Crystal  Space group  Case  Method  Density of states within about 0.2 eV of the Fermi energy [states/eV per atom]
orthorhombic CuNi<sub>2</sub>Ir  Pmmm, orthorhombic  (110)-oriented surface, 6.3 Å film  PBEsol  1.643